Calculated properties

Calculations on Zn<sub>2</sub>AgCu<sub>3</sub>Ge<sub>2</sub>Se<sub>8</sub> (space group C2) with DFT-PBEsol yield a mixing enthalpy with respect to I-42m Ag<sub>2</sub>ZnGeSe<sub>4</sub> and I-42m Cu<sub>2</sub>ZnGeSe<sub>4</sub> of 5.230 meV atom⁻¹.
Calculations on CuAgZnGeSe4 (space group C2) with PBE0 (remark: doubtful: it includes the strain energy of another functional's geometry) yield a mixing enthalpy with respect to I-42m Ag<sub>2</sub>ZnGeSe<sub>4</sub> and I-42m Cu<sub>2</sub>ZnGeSe<sub>4</sub> of 7.350 meV atom⁻¹.